Calculations on aluminum replacing zinc (Al_Zn) in orthorhombic ordered Mg0.5Zn0.5Se [Pmn21] (6.25% Al) with HSE06 hybrid DFT yield a calculated largest gap near EF of 2.827 eV and a calculated ε(lowest unoccupied) − ε(highest occupied) of 0.000 eV.
With HSE06+D3, we obtain for a 2D sheet of monoclinic TiSn3S2Se6 [Cm] (2 layers) a cleavage energy of 0.23 J/m2.
Calculations on a neutral Zr vacancy (site 2 of 3) in Zr5S8 [C2/m] (26-atom cell) with WC yield a density of electronic states g(E) within roughly 0.4 eV on either side of the Fermi level of 0.337 states/eV per atom.
Calculations on the (10-10) surface of Sc3Ru2IrAl3 [P-62m] (17.6 Å film) with DFT (PBEsol) yield a surface energy σ of 1.76 J/m2.
With rVV10, we obtain for a 2D sheet of orthorhombic ordered Sn0.5Ge0.5Te [Pmc21] (3 layers) a cleavage energy of 0.54 J/m2.
Calculations on Na2SnI3Cl [Amm2] with HSE06 hybrid DFT yield an atomic volume of 36.7 Å³ per atom.
With LAK, we obtain for Li6Ba4TaNbN8 [C2] a hole effective mass mh* harmonically averaged over directions of 1.853 m_0.
Calculations on monoclinic PbSn5Se5S [Cm] with DFT-LDA (remark: doubtful: it includes the strain energy of another functional's geometry) yield a formation energy per atom of -0.46 eV atom⁻¹.
With DFT (PBEsol), we obtain for hafnium replacing titanium (Hf_Ti) (next to 2 Al and 10 Ti) in tetragonal Ti8Al [I4/mmm] (1 in 24) a density of electronic states g(E) within roughly 0.4 eV on either side of the Fermi level of 1.316 states/eV per atom.
With r2SCAN meta-GGA, we obtain for tetragonal PdZn3 [I4/mmm] a density of electronic states g(E) within roughly 0.2 eV on either side of the Fermi level of 0.211 states/eV per atom and a mean carrier speed at the Fermi energy of 11.09 10⁵ m/s.
Calculations on neutral xenon at an interstitial site (Xe_i) in hexagonal Hf3Cu2Zn3 [P-62m] (24-atom cell, from the pure elements) with r²SCAN+SOC (remark: doubtful: it includes the strain energy of another functional's geometry) yield a ΔEf of 6.05 eV.
Calculations on germanium replacing nitrogen (Ge_N) (site 1 of 2) in orthorhombic AgC4N3 [Ima2] (1 in 12) with r²SCAN+D3(BJ) yield an energy of substitution of 2.95 eV.
With SCAN+rVV10, we obtain for monoclinic Zr5Ga2C3 [C2/m] a density of electronic states g(E) within roughly 0.4 eV on either side of the Fermi level of 0.298 states/eV per atom.
Calculations on monoclinic ordered PbS0.2Te0.8 [C2/m] with r2SCAN meta-GGA (remark: doubtful) yield an electron effective mass m* of 0.17 m_0.
With BLYP, we obtain for the (0 1 0) orthorhombic Ir5RhAl6 surface [Cmmm] (6.3 Å film) (remark: doubtful: it includes the strain energy of another functional's geometry) a surface energy σ of 1.34 J/m2.
Calculations on neutral interstitial fluorine (F_i) in tetragonal NaPdTl2F6 [I4/mmm] (30-atom cell) with DFT (PBEsol) yield a density of electronic states g(E) within roughly 0.4 eV on either side of the Fermi level of 0.290 states/eV per atom.